Computed values

Mo5B3 (space group #140) by DFT-r2SCAN (remark: metallic, and in good metals electrons carry most of the heat) → bulk over shear modulus 1.74, longitudinal sound speed 7.78 km/s, transverse sound speed 4.44 km/s, mean sound speed 4.93 km/s, Debye temperature 646 K, minimum lattice thermal conductivity 1.8 W/(m K)
CuSnSbS4 (space group #74) by DFT-r2SCAN (remark: metallic, and in good metals electrons carry most of the heat) → bulk over shear modulus 2.68, longitudinal sound speed 4.75 km/s, transverse sound speed 2.37 km/s, mean sound speed 2.66 km/s, Debye temperature 283 K, minimum lattice thermal conductivity 0.68 W/(m K)